Calculated properties

amorphous In-Ga-Zn oxide (In:Ga:Zn = 3:1:1), In atom (with a share of the trapped electrons; neighbours O at 2.17, 2.22, 2.26, 2.29 and 2.34 Å; nearest metal In at 2.86 Å; 1.82 Å from the defect) at an O vacancy with one H 2.8 Å away (charge -1; as H on metal; the missing O was bonded to 3 In; the metals nearest to the vacant site are In at 1.6 Å, In at 1.8 Å, In at 2.3 Å, In at 3.2 Å and Ga at 3.6 Å)
functional: r2SCAN
remark: such values missed their lab check, which had only other elements; a learned potential made the glass; it may ionize in a larger cell; metals trap two of the electrons, and in HSE06 such forms are almost never as stable as charge +1
QCC C_Q for In-115: 181 MHz
asymmetry parameter of the nuclear quadrupole interaction: 0.54